We ran rev-vdW-DF2 on Bi2SbGaTe6 (Cm) (+1.5% biaxial strain in the (100) plane, other dimensions held) (remark: doubtful) and found that its density of states within about 0.2 eV of the Fermi energy is 0.126 states/eV per atom.